DFT results

With PBE, we obtain for trigonal K2GeF6 (#164) a calculated band gap of 5.83 eV. With HSE06, we obtain for trigonal ZrMg2I6 (#156) a calculated band gap of 1.20 eV.